First-principles data

Compound, Symmetry, System, Method, DOS within ~0.4 eV of E_F [states/eV per atom]
Ta2NbWS8 (tantalum niobium tungsten sulfide), P-6m2, "neutral niobium-on-tantalum antisite (NbTa), supercell of 36 atoms", HSE06+D3(BJ), 0.428